Heusler NbRu2Ga in Fm-3m / HISS (remark: without LO-TO splitting) / highest phonon wavenumber at q = 0 (without LO–TO splitting) 265 cm⁻¹
Rh$_{4}$Ti in No. 139 / r²SCAN (remark: without LO-TO splitting) / highest phonon wavenumber at q = 0 (without LO–TO splitting) 232 cm⁻¹
MoNb$_{2}$O$_{8}$ in No. 8 / r²SCAN / average distance d$_{avg}$ from Nb to the 5 nearest atoms 1.968 Å
ZnCdMgS$_{3}$ in No. 160 / HSEsol / theoretical band gap 2.8 eV
SnAgAu in No. 44 / HSE06 (remark: doubtful: it relaxed to a cell whose proportions differ from the given one's by over 8%) / theoretical band gap 0.0 eV
Cu$_{3}$Sc$_{3}$SiGe$_{2}$ in No. 189 / GGA-PBEsol / atomic volume 15 Å^3/atom
Rh$_{3}$RuMo$_{2}$Si$_{2}$ in No. 107, -0.8% axial strain in the [110] direction / HSE06 / electronic density of states near the Fermi level (within about 0.2 eV) 0.305 states/eV per atom
MgTe in No. 136, under 0.5 GPa / r²SCAN (remark: without LO-TO splitting) / highest phonon wavenumber at q = 0 (without LO–TO splitting) 281 cm⁻¹